When orthorhombic LiCoGeO₄ (space group Imma) (no spin) is calculated with r²SCAN+U, the crystallographic density D_x is 5.16 g/cc.

When cubic LuMgCo₄ (space group F4̄3m) (double counting: fixed, kelvin: 600) is calculated with PBEsol+DMFT at 600 K with a fixed double counting, paramagnetic, the energy gap from paramagnetic DMFT is 0.0 eV, the effective mass enhancement from dynamical mean-field theory is 2.0, the linear specific-heat coefficient γ (DMFT, per f.u.) is 65.8 mJ/(mol K²), the max. long-lived local moment m_z (DMFT, PM phase) is 0.5 μ_B and the largest single-axis instantaneous local moment from dynamical mean-field theory is 1.52 μ_B.

When tetragonal Tl₂PbSiTe₄ (space group I4̄2m) is calculated with r²SCAN+rVV10, the formation energy is -0.30 eV per atom.

When GdPdSn (space group P-62m) is calculated with GGA-PBE, the crystallographic density D_x is 9.40 g/cc, the formation energy ΔE_cp relative to the most competing phases is -106 meV/atom, the cohesive energy is 4.45 eV per atom and the density of states at the Fermi energy is 0.35 per eV per atom.

We ran r²SCAN+U on monoclinic K₂NaNi₃O₆ (space group P2/m) and found that its crystallographic density D_x is 3.94 g/cc and its formation energy ΔE_cp relative to the most competing phases is 76 meV/atom.

When rhombohedral Li₂ZnMnF₆ (space group R3̄) is calculated with r²SCAN+U, the formation energy is -2.92 eV per atom.

When trigonal ordered Ba₀.₅Sr₀.₅Sn₂As₂ (space group P3̄m1) is calculated with HSE, the net magnetization is 0.00 μB/atom.

When AlSeI (space group Pca21) is calculated with HSE06+D3, the cell volume per atom is 31.2 Å³ per atom.